According to DFT (PBE), Pb substituting for Mg (4-fold site) in Mg2AuZnSn2 (R3m) (1 in 8) (remark: doubtful: it includes the strain energy of another functional's geometry) has a substitutional energy of 1.1 eV.